[harmonic transition-state theory on optB88-vdW//rev-vdW-DF2] CH2CCHC* → CH2C* + CHC* on Ir(111) (remark: the same calculation in rev-vdW-DF2 missed its lab check on barriers): log10(k1/s⁻¹), forward step, T = 200 °C = -1.3, log10(k1/s⁻¹), forward step, T = 300 °C = 1.4, log10(k1/s⁻¹), forward step, T = 400 °C = 3.3, log10 of the backward rate constant in site⁻¹ s⁻¹ at 300 °C and unit coverages = 2.9
[HSE06 on r²SCAN geometries] InGaZnO4 quenched into the amorphous state at 3 K ps⁻¹, In atom (neighbours O at 2.09, 2.14, 2.15, 2.18 and 2.31 Å; nearest metal Ga at 3.06 Å; 2.05 Å from the defect) at an O vacancy (charge +1; the missing O was bonded to 2 In and 1 Zn; nearest metals In at 2.0 Å, In at 2.1 Å, Zn at 2.1 Å, Ga at 2.9 Å and Zn at 3.4 Å) (remark: not checked against measurements; a learned potential made the glass; this method's Ga and In couplings were 30 to 70% too small in two measured radicals; the isotropic part lacks core polarization; this form is never the stable one in HSE06): ¹¹⁵In Fermi contact hyperfine coupling = 948 MHz, principal ¹¹⁵In hyperfine coupling constant of least magnitude = 915 MHz, second-strongest principal hyperfine coupling to the indium-115 nucleus = 920 MHz, principal ¹¹⁵In hyperfine coupling constant of greatest magnitude = 1010 MHz
[r²SCAN ΔSCF on r²SCAN+rVV10 geometries] silanol-terminated SiO2 (α-cristobalite, (101) face) with 4.9 single ≡Si–OH sites per nm², O atom (in Cl3HHfInO2; bonded to Hf and In) of the adsorbed product of the step In-O-H* + HfCl4 → In-O-HfCl3* + HCl (earlier: InMe3 binds at O-H and loses Me as CH4, then H2O replaces the grafted group's Me with OH, releasing CH4 (twice)), surface coverage 0.61 nm⁻² (remark: its lab check passed, but had no case like this; the product may have lower forms): oxygen 1s ionisation energy referred to the adsorbate-free surface's vacuum level after calibration against a single measured line = 536.50 eV, binding energy offset of the oxygen 1s photoemission peak from the substrate's own peak = -1.47 eV, initial-state part of BE(O 1s) − BE(substrate O 1s) = -0.30 eV, O 1s final-state shift vs. the substrate line = -1.17 eV
[HSE06-D3(BJ)//r²SCAN+rVV10] β-Si3N4(0001) surface without terminating groups, etch step *Si + *NH2 + HCl(g) → *Si-Cl + NH3(g) (HCl turning NH2 into NH3; once the site has reacted with 2 HCl), simulation cell of 1.50 nm² (remark: the surface is metastable, as it has a lower form): calculated thin-slab bandgap (before the etch step, surface states included) = 3.48 eV, slab HOMO energy vs. vacuum before the reaction step = -6.61 eV, lowest unoccupied orbital energy of the initial slab on the absolute vacuum scale = -3.12 eV, calculated thin-slab band gap including surface states at the transition state = 2.37 eV, calculated post-step slab gap (thin slab, incl. surface states, free of gaseous products) = 3.17 eV, highest occupied eigenvalue of the reacted slab, referenced to the vacuum level, with no gas-phase products present = -6.99 eV
[r²SCAN+rVV10] otherwise H-covered Si(001)-2×1, with its top layer of Ge, band of the symmetric B-H stretch of BH2 bonded to two Ge (one mode per cell) at the reacting site after the step B2H6(g) → BH3* + BH3(g) (at the two atoms of one dimer (bare Ge and bare Ge)), in-plane cell area of 2.4 nm² (remark: not checked against measurements; this method's intensities are noisy on Si and Ge, and weak ones by twofold or more; the product may have lower forms): out-of-plane IR intensity per cell = 21 km/mol
[r²SCAN ΔSCF on HSE06 geometries] a-Al2O3-coated a-InGaZn4O7, O atom (bonded to 1 H at 0.97 Å and 3 Al at 1.91 to 1.98 Å; bonded to the added H; 1.8 Å into the amorphous Al2O3 from the interface) at interstitial H (charge +1; 1.1 Å into the amorphous Al2O3 from the interface) in a stack (remark: atoms' shifts narrowly missed their lab check; one small model of the interface; includes this model's interface dipole): O 1s core-level shift with respect to the mean binding energy in the interior of a-InGaZn4O7 without the defect = 2.64 eV
[optB88-vdW//rev-vdW-DF2] Al(CH3)* → Al* + CH3* on Co(0001) (remark: the same calculation in rev-vdW-DF2 missed its lab check): energy barrier for the surface reaction from the adsorbed initial state = 1.25 eV
[PBEsol on r²SCAN geometries] HfN [Fm-3m], slip by 1/2[1-10] on (110), under 3% compressive strain along the plane's normal, counting the work against that constant stress (remark: not checked against measurements): γus (normal relaxation only) = 2132 mJ/m²
[PBEsol on r²SCAN+rVV10 geometries] free-standing (100) slab of nonpolar orthorhombic (Pbcn) HfO2 with 4 cation layers, pristine surface, indexed using lattice parameters 4.9, 5.7 and 5.2 Å (remark: not checked against measurements): surface energy σ (mean of both faces) = 1.93 J m⁻², total energy relative to the bulk m-phase (P21/c) = 1027.0 meV per cation, bulk energy difference ΔE, parent phase minus monoclinic (P21/c) phase = 133.1 meV per cation, abs. face-to-face vacuum-level offset = 0.00 eV
[rev-vdW-DF2] RhCp(CO) adsorbed on Si-terminated MnP-type RhSi(011) (axes b < a < c): nearest surface Si distance from adsorbate Rh = 2.42 Å, minimum Rh(ads)-Rh(surf) bond distance = 2.75 Å, nearest surface Rh distance from adsorbate C = 2.06 Å, longest Rh-C bond length in the adsorbate = 2.29 Å, longest C-C bond length in the adsorbate = 1.44 Å, intra-adsorbate C–O bond length = 1.18 Å
[r²SCAN with half a core hole] amorphous In-Ga oxide (In:Ga = 1:1), O atom (neighbours Ga at 1.88 Å (which has 5 O), In at 2.14 Å (6 O), In at 2.35 Å (6 O), In at 2.50 Å (6 O)), defect-free, quenched sample 2, rearranged to a lower form, 1 eV broadening, energy scale calibrated to ZnO's measured peak (remark: not checked against measurements; a learned potential made the glass): O K-edge XANES peak height (absolute cross section, peak 1 of 3) = 1.41 Mb, O K-edge XANES peak height (absolute cross section, 2nd of 3 peaks) = 1.04 Mb, O K-edge XANES peak cross-section (peak 3 of 3) = 0.47 Mb
[HSE06] self-trapped holes (a peroxide at charge +2) in amorphous In-Ga-Zn oxide (In:Ga:Zn = 3:2:1), on atoms within a few Å of an O site at the top of the valence band, originally bonded to Zn at 1.90 Å, Ga at 1.90 Å, Zn at 1.97 Å, In at 2.18 Å, Fermi level at the conduction band minimum, against the perfect film (remark: a learned potential made the glass; not checked against measurements, and a related check on crystals missed; a single hole may be bound too weakly; one site in one model; includes a lasting rearrangement of the glass): formation energy of the defect in the +1 charge state = 1.67 eV
[ωB97M-V//r²SCAN+rVV10] ZnEt2 adsorbed on hydroxylated bixbyite In2O3(111), with 3.4 bridging OH per nm², associative (non-dissociative) adsorption at 0.56 nm⁻² (remark: not checked against measurements; at best metastable, as a reacted form is lower in r2SCAN+rVV10; a bond of the surface opens): adsorbate binding energy Eb (more negative = stronger binding) = -1.13 eV
[transition-state theory on rev-vdW-DF2//r²SCAN+rVV10 (no better than guessing on published processes)] clean Ru(0001) compared with amorphous SiO2 with an OH density of 4.1 nm⁻², initial uptake of RuO4 after the inhibitor aniline (100 Pa; a full layer wherever it stays), precursor gas at 10 Pa (remark: this method missed its lab check on sticking probabilities; first steps on ideal surfaces, not a film's selectivity; one patch of a glass that a learned potential made; the limits are for a further step that takes 1 s or no time; the slab has a lower form; this approach missed its lab check on selectivity; uptake on Ru(0001) may be too high): lower bound on log10 of the ratio of uptake rates, Ru(0001) to SiO2, at 150 °C = 12.2, lower bound on log10 of the ratio of uptake rates, Ru(0001) to SiO2, at 250 °C = 10.7, lower bound on log10 of the ratio of uptake rates, Ru(0001) to SiO2, at 350 °C = 9.6, upper limit of log10 of the uptake rate on Ru(0001) over that on SiO2 at 150 °C = 24.7, upper limit of log10 of the uptake rate on Ru(0001) over that on SiO2 at 250 °C = 23.1, upper limit of log10 of the uptake rate on Ru(0001) over that on SiO2 at 350 °C = 21.9
[r2SCAN] the asymmetric 22.6° grain boundary (13 -11 3)/(7 13 -9) (Σ13) in L12 Al3Sc: distance from the center of the largest interstitial hole to the nearest nucleus = 2.44 Å
[PBE0-D3(BJ)//ωB97X-D3(BJ)] gaseous [InBr3]2, name: indium tribromide dimer (remark: not checked against measurements): vertical IE = 10.06 eV, adiabatic ionisation potential (AIP) for forming the rearranged cation = 9.55 eV, E(neutral) − E(anion) with both at the neutral equilibrium geometry = 1.62 eV, EA (adiabatic) = 2.77 eV, vertical detachment energy of the anion = 4.08 eV